o-hafnia [Pca2₁], N substitutional on O (N_O), on the O site with 3 Hf neighbours at a mean 2.10 Å, net spin 1 μB at charge +2 and 0 μB at charge +1, in a metastable form at charge +1 | HSE06 (remark: such barriers missed their lab check, and real ones can be far lower) | classical barrier to electron trapping by the defect in charge state +2, from configuration-coordinate curves 1.88 eV | Marcus barrier height for electron trapping at the defect with charge +2 1.51 eV | ΔE_b for hole capture, q = +1 (classical, from potential energy curves along the configuration coordinate) 0.15 eV | nonradiative hole capture barrier in the Marcus approximation, charge state +1 before capture 0.15 eV